formula  symmetry  case  method  HSE06 BTE lattice thermal conductivity κL in the best-conducting direction at 300 K [W/mK]  mean phonon thermal conductivity κph at 300 K for isotopically pure material (Boltzmann transport, HSE06) [W/mK]  relative weight of the four-phonon channel in the scattering of phonons that carry heat, from HSE06-based Boltzmann transport at 300 K [%]  phonon mean free path at 50% cumulative lattice thermal conductivity at 300 K (BTE, HSE06) [nm]  HSE06 lattice thermal conductivity in the a direction at 300 K from the phonon BTE [W/mK]  κL along b at 300 K (BTE, HSE06) [W/mK]
BaMg5As4  P-3m1  temperature: 300  HSE06  1.47  1.47  16.4  6.6  1.47  1.47